DFT results

titanium lead oxide (TiPb2O6) in No. 162
functional: DFT (LDA)
harmonic average of the effective mass of holes over crystal directions: 0.639 m_0